DFT results

1. Si–N bond cleavage by HF together with H$_3$O⁺ in the silicon nitride cluster model Si(NHSiH$_3$)$_2$(OH)-NHSiH$_3$ in aqueous solution, 3 further explicit waters, etchant at 1 mol/L, its parts already together, associative path: PBE0-D3(BJ)/SMD//B3LYP-D4 (remark: this method missed its lab check) free energy of the pre-reaction complex with respect to the isolated reactants at 25 °C 5.7 kJ mol⁻¹, ΔG$_{TS1}$ vs. isolated reactants (Si–F bond making plus 2 H transfers, T = 25 °C) 35.9 kJ mol⁻¹, free-energy difference at 25 °C (first intermediate, an adduct, minus separated reactants) -9.6 kJ mol⁻¹, Gibbs energy ΔG of transition state 2 (transfer of hydrogen) relative to the infinitely separated reactants at 25 °C -12.4 kJ mol⁻¹, ΔG of the second intermediate vs. separated reactants (adduct, 25 °C) -24.9 kJ mol⁻¹, ΔG‡ for Si-N bond cleavage via TS3 measured from the separated reactants at 25 °C -2.4 kJ mol⁻¹
2. gas-phase ion-pair formation e⁻ + Mo(cod)(CO)4 → Mo(cod)(CO)3⁻ + CO⁺ + e⁻, cod: 1,5-cyclooctadiene: r²SCAN-D4//ωB97X-D3(BJ) (remark: not checked against measurements) 0 K thermochemical limit for the reaction 13.93 eV
3. In-Ga-O in the amorphous phase (In:Ga at. ratio 3:1), O atom (bonded to 4 In; 3.19 Å from the defect) at an O vacancy holding one H (charge +1; as H on metal; the missing O was bonded to 3 In; nearest metals In at 2.0 Å, In at 2.1 Å, In at 2.2 Å, In at 3.7 Å and In at 3.7 Å): r²SCAN (remark: not checked against measurements; a learned potential made the glass; without the cell's charged background, about 0.2 eV higher per unit of positive charge; with the core hole its sign may differ) initial-state ΔBE(O 1s) vs. the O mean in the defect-free film 0.24 eV, ΔE$_B$(O 1s, initial state) with respect to the same site in the defect-free cell 0.11 eV
4. aqueous [Hf(C4H4O6)(H2O)6]²⁺, square antiprismatic, singlet, ligand bound by 1 alcohol O and 1 carboxyl O, protonated at alcohol O and carboxyl O; ligand, in any protonation state: L-tartrate: ωB97M-V/SMD//B3LYP-D4 with no outer waters HOMO energy -10.123 eV, LUMO level (possibly a diffuse orbital) 0.331 eV, continuum-model energy of solvation -1112.1 kJ mol⁻¹, molecular dipole moment referenced to the center of mass 29.19 D
5. H-covered Ge(110) surface, apart from the reacting sites, reaction AsCl3(g) → AsCl2* + Cl* (dissociative adsorption) at two bonded surface atoms (bare Ge and bare Ge), 1.36 nm² cell: r²SCAN+rVV10 (remark: this method missed its lab check on barriers) E$_a$ from the adsorbed state 0.08 eV, apparent activation energy (TS relative to the separated reactants) -0.48 eV, energy barrier of the reverse step 1.66 eV, overall reaction barrier, maximum energy rise from any state to a subsequent state 0.08 eV
6. H₃PO₄-aided reaction of Si(NH₂)₃-NHSi(OH)₃ (SiN cluster model) with liquid water to break the Si-N bond, 3 additional explicit water molecules, 1 M etchant, associative mechanism: ωB97M-V/C-PCM//B3LYP-D4 (remark: this method missed its lab check) free energy of the pre-reaction complex with respect to the isolated reactants at 25 °C -15.8 kJ mol⁻¹, relative Gibbs energy of TS1 (Si-O formation, 25 °C, separated reactants taken as zero) 8.8 kJ mol⁻¹, free-energy difference at 25 °C (first intermediate, an adduct, minus separated reactants) -25.8 kJ mol⁻¹, ΔG of the second intermediate vs. separated reactants (adduct, 25 °C) -67.6 kJ mol⁻¹, TS3 Gibbs energy vs. free reactants (2 H transfers, 25 °C) -11.1 kJ mol⁻¹, relative free energy ΔG of the adduct INT3 at 25 °C with the separated reactants as reference -37.7 kJ mol⁻¹
7. rhombohedral YOF [R-3m], N on F's site: HSE06 nearest-neighbour N–O distance, charge state +1 1.39 Å, nitrogen displacement from the lattice site in the +1 charge state 1.24 Å, nearest-neighbour N–Y distance, charge state -1 2.33 Å, nitrogen displacement from the lattice site in the -1 charge state 0.02 Å, nearest-neighbour N–Y distance, charge state -2 2.21 Å, nitrogen displacement from the lattice site in the -2 charge state 0.04 Å
8. Ru [P63/mmc], cleavage through a sheet of Li on Ru sites in the (0001) plane, 3.95 Li per nm² or 1 per 4 primitive cells of the plane, neutral cell, cut between atomic planes 2.13 Å apart: r²SCAN (remark: not checked against measurements) relaxed work of separation W$_{sep}$ (both surfaces combined) 4.91 J/m2